With DD-RSH-CAM with spin-orbit coupling, we obtain for Ga2Al4O9 [P3c1] a theoretical band gap of 8.3 eV.
Calculations on Cs2Y2Ti3O10 [C2/c] with r2SCAN+U+rVV10 yield a ΔEf of -3.3 eV atom⁻¹.
With r2SCAN+D4, we obtain for Li4C24O15N4H24Te [P1] a crystal density of 1.78 g/cm^3 and a decomposition energy (negative if stable) of 251 meV atom⁻¹.
Calculations on a (100) slab of Nb5N8 [Cmm2] with DFT (r2SCAN) yield a WF of 4.2 eV.